DFT results

rev-vdW-DF2 predicts that Pd_Al in Al3Ti(110) (Al-terminated, top-plane site) has a vertical position of Pd above the clean surface's outermost atoms of -0.08 Å, an off-site displacement of Pd of 0.08 Å, a shortest Pd–Al distance of 2.55 Å, a shortest Pd–Ti distance of 2.83 Å, a Bader charge on Pd of -1.62 e and a maximum host-atom displacement of 0.08 Å.